Calculations on the (0001) surface of α-Fe2O3 (R-3c) (8.8 Å film) with r2SCAN (remark: doubtful: two programs disagree under PBEsol) yield a maximum spin magnetic moment on a single atom of 4.136 μB.
Calculations on InGa2As3(010) (Imm2) (6.2 Å thin film) with PBE yield a CBM depth below vacuum of 4.73 eV.